Calculated properties

## YBiSe3 (R3m)
phonons at Γ and the response to a field (r2SCAN+rVV10) results
static permittivity, as AMSET was given it: 27.4
polar phonon's effective energy: 19 meV

## zircon-type YAsO4 (I41/amd)
phonons at Γ and the response to a field (r2SCAN) results
static permittivity, as AMSET was given it: 9.4
polar phonon's effective energy: 62 meV

## warwickite MgGaO(BO3)
phonons at Γ and the response to a field (r2SCAN) results
static permittivity, as AMSET was given it: 9.6
polar phonon's effective energy: 71 meV

## Ag2MgGeTe4 (#82), temperature: 600, carriers: electrons, doping: 19
phonons at Γ and the response to a field (r2SCAN+rVV10) results
static permittivity, as AMSET was given it: 11.7
polar phonon's effective energy: 21 meV

## AgGa5Te8 (P-42m), temperature: 600, bands: hse06, carriers: electrons, doping: 19
phonons at Γ and the response to a field (r2SCAN+rVV10) results
static permittivity, as AMSET was given it: 12.6
polar phonon's effective energy: 21 meV

## ZrSnO3 (#148)
phonons at Γ and the response to a field (r2SCAN) results
static permittivity, as AMSET was given it: 14.8
polar phonon's effective energy: 71 meV

## chalcopyrite ZnSnP2 (I-42d), temperature: 900, bands: hse06, carriers: electrons, doping: 19
phonons at Γ and the response to a field (r2SCAN) results
static permittivity, as AMSET was given it: 12.8
polar phonon's effective energy: 42 meV

## Tl2GeS3 (P-1)
phonons at Γ and the response to a field (r2SCAN+rVV10) results
static permittivity, as AMSET was given it: 20.2
polar phonon's effective energy: 17 meV

## NaPt2Se3 (#186)
phonons at Γ and the response to a field (r2SCAN+rVV10) results
static permittivity, as AMSET was given it: 13.7
polar phonon's effective energy: 19 meV

## wurtzite LaN
phonons at Γ and the response to a field (r2SCAN+rVV10) results
static permittivity, as AMSET was given it: 17.3
polar phonon's effective energy: 65 meV

## Ca4Bi2O (I4/mmm)
phonons at Γ and the response to a field (r2SCAN) results
static permittivity, as AMSET was given it: 32.3
polar phonon's effective energy: 25 meV

## MgHg3S4 (I-42m), temperature: 900, bands: hse06, carriers: holes, doping: 19
phonons at Γ and the response to a field (r2SCAN+rVV10) results
static permittivity, as AMSET was given it: 16.3
polar phonon's effective energy: 21 meV

## Tl2MgSnTe4 (I-42m)
phonons at Γ and the response to a field (r2SCAN+rVV10) results
static permittivity, as AMSET was given it: 27.0
polar phonon's effective energy: 9 meV

## chalcopyrite AgGaSe2
phonons at Γ and the response to a field (r2SCAN) results
static permittivity, as AMSET was given it: 10.6
polar phonon's effective energy: 25 meV

## ordered Mg0.5Cd0.5Te (#115)
phonons at Γ and the response to a field (r2SCAN) results
static permittivity, as AMSET was given it: 8.8
polar phonon's effective energy: 24 meV

## In3AlP4 (I-42m), temperature: 900, bands: hse06, carriers: electrons, doping: 19
phonons at Γ and the response to a field (r2SCAN) results
static permittivity, as AMSET was given it: 11.7
polar phonon's effective energy: 42 meV

## chalcopyrite ZnSiSb2
phonons at Γ and the response to a field (r2SCAN+rVV10) results
static permittivity, as AMSET was given it: 14.9
polar phonon's effective energy: 27 meV

## CaV2O6 (#60)
phonons at Γ and the response to a field (r2SCAN) results
static permittivity, as AMSET was given it: 21.5
polar phonon's effective energy: 68 meV

## alpha-BiB3O6 (C2)
phonons at Γ and the response to a field (r2SCAN) results
static permittivity, as AMSET was given it: 8.5
polar phonon's effective energy: 58 meV

## AgCdAlTe3 (#8)
phonons at Γ and the response to a field (r2SCAN+rVV10) results
static permittivity, as AMSET was given it: 10.1
polar phonon's effective energy: 22 meV

## orthorhombic MgSiN2 (#33)
phonons at Γ and the response to a field (r2SCAN) results
static permittivity, as AMSET was given it: 8.3
polar phonon's effective energy: 101 meV

## Cu2MgSiSe4 (#31)
phonons at Γ and the response to a field (r2SCAN) results
static permittivity, as AMSET was given it: 9.0
polar phonon's effective energy: 35 meV

## SrCu2GeS4 (#121)
phonons at Γ and the response to a field (r2SCAN+rVV10) results
static permittivity, as AMSET was given it: 10.6
polar phonon's effective energy: 30 meV

## Sn2Se3 (#62)
phonons at Γ and the response to a field (r2SCAN+rVV10) results
static permittivity, as AMSET was given it: 21.9
polar phonon's effective energy: 18 meV

## Cu2In2SiS6 (C2), temperature: 600, bands: hse06, carriers: holes, doping: 19
phonons at Γ and the response to a field (r2SCAN) results
static permittivity, as AMSET was given it: 9.7
polar phonon's effective energy: 30 meV

## LaP2 (#9)
phonons at Γ and the response to a field (r2SCAN) results
static permittivity, as AMSET was given it: 22.4
polar phonon's effective energy: 28 meV

## Ag2Ga2SeS3 (#5)
phonons at Γ and the response to a field (r2SCAN+rVV10) results
static permittivity, as AMSET was given it: 9.4
polar phonon's effective energy: 30 meV

## ordered In0.5Ga0.5N (#122)
phonons at Γ and the response to a field (r2SCAN) results
static permittivity, as AMSET was given it: 12.1
polar phonon's effective energy: 78 meV

## ordered Hg0.25Zn0.75S (#31)
phonons at Γ and the response to a field (r2SCAN) results
static permittivity, as AMSET was given it: 10.4
polar phonon's effective energy: 31 meV

## chalcopyrite CuAlSe2 (#122)
phonons at Γ and the response to a field (r2SCAN) results
static permittivity, as AMSET was given it: 8.9
polar phonon's effective energy: 40 meV

## Mg(OH)F (#62)
phonons at Γ and the response to a field (r2SCAN) results
static permittivity, as AMSET was given it: 5.9
polar phonon's effective energy: 74 meV

## ordered MgSe0.5S0.5 (#166), temperature: 600, bands: hse06, carriers: electrons, doping: 19
phonons at Γ and the response to a field (r2SCAN+rVV10) results
static permittivity, as AMSET was given it: 15.3
polar phonon's effective energy: 45 meV